First-principles data

| crystal | system | method | remark | 0/-2 trap level above the valence band edge of amorphous InGaZnO4 [eV] |
|---|---|---|---|---|
| Zn on Si's site near the interface of amorphous SiO2 on amorphous InGaZnO4 | 5.7 Å into the amorphous SiO2 from interface 2, at a site bonded to 4 O | TASK | one site in one model; includes a wider rearrangement of the stack; involves a charge at which the stack's own anions bond to each other; the same calculation in HSE06 missed its lab check | 0.78 |